the gas-phase ligand exchange Cu(acac)2 + SiH2I2 → Cu(acac)I + SiH2IOC(CH3)(CHC(CH3)(O)), acac: acetylacetonate by ωB97X-D3(BJ) -> Cu-O distance (reacting bond in the first reactant) 1.92 Å, Cu-O Mayer bond order (reacting bond in the first reactant) 1.16, Hirshfeld charge on the Cu in the first reactant 0.65 e, Si-I distance (reacting bond in the second reactant) 2.41 Å, Si-I Mayer bond order (reacting bond in the second reactant) 1.18, Hirshfeld charge on the Si in the second reactant 0.24 e
gas-phase ligand exchange Cu(dmap)2 + SiH(CH3)3 → CuH(dmap) + Si(CH3)3(OCH(CH2N(CH3)2)(CH3)), dmap: 1-dimethylamino-2-propoxide by ωB97X-D3(BJ) -> Cu-O distance (reacting bond in the first reactant) 1.88 Å, Cu-O Mayer bond order (reacting bond in the first reactant) 1.17, Hirshfeld charge on the Cu in the first reactant 0.57 e, Si-H distance (reacting bond in the second reactant) 1.49 Å, Si-H Mayer bond order (reacting bond in the second reactant) 0.94, Hirshfeld charge on the Si in the second reactant 0.36 e